Simulation summary

DD-PBE0 on HSE06 geometries gives a defect pair of a Ti dopant on a Hf site and a Sc dopant on a Hf site in polar orthorhombic HfO2 (Pca2_1) (charge 0, spin 1/2, about C1 symmetry, nucleus: O with 1 Ti at 2.03 Å and 2 Hf at 2.08 to 2.16 Å, 2.56 Å from the atom with the most spin) (remark: a lower, rearranged state exists; the electron may be partly the host's own) an isotropic ¹⁷O hyperfine coupling a of -9.74 MHz, an axial ¹⁷O hyperfine coupling b (A∥ = a + 2b) of -12.1 MHz, a quadrupole coupling eQVzz/h of ¹⁷O of -1.61 MHz and a net spin on the atom (in its Voronoi cell) of 0.070 electrons.